Computed values

crystal  space group  system  method  ΔHf [eV atom⁻¹]  expt.
rhombohedral InGeO  R-3m  -  DFT-r2SCAN  -0.77  -
monoclinic AuBO2  P21  -  DFT-r2SCAN  -1.57  -
trigonal boron oxide (B2O3)  P32  -  PBE0  -2.44  B2O3 (phase not stated): formation enthalpy = -1263.6 kJ/mol (298 K)
monoclinic CoWO3(BO3)  P21/m  -  r²SCAN+U  -1.85  -
tetragonal Sr3VSb3  I-4m2  -  DFT-r2SCAN  -0.85  -
tetragonal Ti3Co5B2  P4/mbm  -  DFT-r2SCAN  -0.48  -
orthorhombic BiAlO3  Pna21  spin polarization neglected  DFT-r2SCAN  -2.24  -
hexagonal CsCuNi3O8  P63/mmc  -  r²SCAN+U  -0.93  -